formula	symmetry	case	theory	remark	⁶⁹Ga nuclear quadrupole coupling eQV_zz/h [MHz]	net spin within the atom's Voronoi cell [electrons]
InGaZnO4	P2/m	Ir on Ga's site, Ga and Zn ordered in rows, charge +3, spin 1/2, about Cs symmetry, nucleus: Ga with 4 O at 1.85 to 1.94 Å, 3.24 Å from the atom with the most spin	r²SCAN on HSE06 geometries	-	15.7	0.000
GaN	-	(Fᵢ–P(N)) defect complex, charge 0, spin 1/2, about Cs symmetry, nucleus: Ga with 3 N at 1.94 Å and 1 P at 2.25 Å, 2.25 Å from the atom with the most spin, mean of 2 alike	PBEsol on HSE06 geometries	this charge is never the stable one	8.20	0.007
beta-Ga₂O₃	C2/m, monoclinic	N(O) center, charge 0, spin 1/2, on the O site with 3 Ga at a mean 1.87 Å, about Cs symmetry, nucleus: Ga with 3 O at 1.84 to 1.87 Å and 1 N at 1.88 Å, 1.88 Å from the atom with the most spin, mean of 2 alike	DD-PBE0 on HSE06 geometries	-	15.9	-0.001